OH-terminated α-cristobalite SiO₂(101) with 4.9 single Si-OH groups per nm², band of the O-H stretch of weakly hydrogen-bonded OH bonded to Si (the higher in wavenumber of 2 such; 2 modes per cell) at the reacting site before the step O-H* + GaMe3 → O-GaMe2* + CH4, cell area 1.6 nm²; DFT (PBEsol) (remark: not checked against measurements; rough, from few k-points); IR intensity per cell summed over both in-plane directions: 790 km/mol